ordered Mg<sub>0.4</sub>Zn<sub>0.6</sub>O (Imm2, No. 44), N<sub>O</sub> (next to 3 Mg and 1 Zn), 20% N substitution; r2SCAN meta-GGA (remark: doubtful); max. atomic spin moment m<sub>s</sub> 0.591 μ_B